Q: What does transition-state theory on r2SCAN+rVV10 give for one H2O molecule in low-density amorphous form of SiO2 (one amorphous cell, at the diffusion path's bottleneck, nearest atom 3.04 Å from its center in the gas-free matrix, minimum penetrant–matrix distance H–O 2.51 Å) (remark: not checked against measurements; the glass is a bond-switching model; may hold only below about 10^5 Pa; one of the path's saddles is unconfirmed, so the barrier may be too low; a lower path may be missing; uncertain by an order of magnitude or more; a real film may be far more permeable)?
A: The log10 permeability coefficient (mol m⁻¹ s⁻¹ Pa⁻¹) for that cell at 25 °C, dilute gas is -10.0.